Computed values

transition-state theory on r2SCAN+rVV10 predicts that (cyclopentadienyl)tris(dimethylamido)hafnium adsorbed on a full inhibitor layer of butyltrihydroxysilane (bound by Si(nBu)(OH)3 + H* → SiC4H11O2* + H2O; 2.8 per nm²) on amorphous SiO2 with 4.1 OH per nm² (1.45 nm² cell, gas at 10 Pa) (remark: not checked against measurements; one patch of a glass that a learned potential made; the slab has a lower form; with estimated vibrations) has a lg θ_eq for molecular adsorption at 250 °C, with no reactions considered of -6.5.